Simulation summary

With r2SCAN, we obtain for a (101)-oriented surface of tetragonal Sc-Ru-Ga compound Sc5Ru4Ga (No. 123) (film thickness 9.4 Å) a ⟨d_NN⟩ of 2.632 Å, a film thickness t from the outermost nuclear positions of 8.640 Å and a shortest interatomic contact of 2.515 Å.
Calculations on Ga3SiCP2N (Pm) with r2SCAN yield a mass density of 4.496 g/cm3, a ⟨d_NN⟩ of 2.045 Å, a lattice parameter along the a axis of 5.773 Å, a cell parameter along the b axis of 3.415 Å, a unit-cell parameter c of 6.093 Å and a lattice angle β of the conventional cell of 90.08 deg.
With PET-OMAD-S (machine-learned potential), we obtain for Cd substituting for Hg (site 3 of 5) in Hg5ZnTe6 (P3m1) (1 in 15) an energy of substitution of -0.47 eV.
Calculations on a neutral Mo-on-W antisite (site 1 of 2) in NbW4MoC6 (P-6m2) (48-atom cell, from the pure elements) with HSE06 (remark: doubtful: it includes the strain energy of another functional's geometry) yield a formation energy of 0.07 eV.
With HSE06, we obtain for a neutral vacancy on the palladium sublattice (site 2 of 4) in tetragonal Ti-Pd-Al compound TiPd9Al2 (No. 123) (48-atom cell, μ_i = μ_i(pure element)) (remark: doubtful: it includes the strain energy of another functional's geometry) a formation energy of 1.28 eV.
With r2SCAN, we obtain for tetragonal Sc2Rh4Pt2B (scandium rhodium platinum boride) (No. 139) a formation energy of -0.94 eV/atom.
With HSE06, we obtain for a (100)-oriented surface of Gd2S3-type Sc2O3 (film thickness 11.2 Å) an electron affinity χ of 3.30 eV.
Calculations on a (10-10)-oriented surface of rhombohedral Ti-Rh-Au compound Ti3Rh4Au (No. 166) (film thickness 3.8 Å) with PET-OMAD-S (machine-learned potential) yield a surface energy σ of 2.08 J/m².